Computed values

r2SCAN+D3(BJ) gives Pt3Se4S2 (C2/m) a highest Gamma-point phonon wavenumber of the calculated cell of 323.4 cm⁻¹.

B3PW91 predicts that trigonal In3P2N (P3m1) (remark: doubtful: the run may have ended in a false, metastable or unconverged electronic or spin state) has a calculated electronic band gap of 0.3 eV.